Calculations on an interstitial C atom in cubic ordered Hf0.25Ti0.75N (space group Pm-3m, No. 221) with r2SCAN meta-GGA yield a total magnetic moment of the cell with one extra C atom relative to the pristine cell of 0.00 μB.
Calculations on an interstitial C atom in orthorhombic Zr3PbO (space group Cmcm, No. 63) with r2SCAN meta-GGA yield a total magnetic moment of the cell with one extra C atom relative to the pristine cell of 0.00 μB.
With r2SCAN meta-GGA, we obtain for an interstitial C atom in rhombohedral Hf2ZrN2 (space group R-3m, No. 166) a total magnetic moment of the cell with one extra C atom relative to the pristine cell of 0.00 μB.
With r2SCAN meta-GGA, we obtain for an interstitial C atom in rhombohedral ordered Hf0.5Zr0.5N (space group R-3m, No. 166) a total magnetic moment of the cell with one extra C atom relative to the pristine cell of 0.00 μB.
Calculations on interstitial C in SiO2 (space group I-42d) with r2SCAN meta-GGA yield a total magnetic moment of the cell with one extra C atom relative to the pristine cell of 0.00 μB.
With r2SCAN+U, we obtain for an interstitial C atom in orthorhombic Ba2Fe6O11 (space group Pnnm, No. 58) a total magnetic moment of the cell with one extra C atom relative to the pristine cell of 0.00 μB.